Simulation summary

Task: estimate the GGA-PBEsol result for Al$_{5}$CoHf [#123].
Answer: frequency of the lowest Γ-point optical mode (negative values denote imaginary frequencies) 147.8 cm⁻¹, basal-plane resistivity due to electron-phonon scattering at 300 K 8.750 μΩ-cm, 300 K lattice-scattering resistivity along c 18.45 μΩ-cm, EPC constant λ 0.237 and conduction-electron mean free path at 300 K 14.21 nm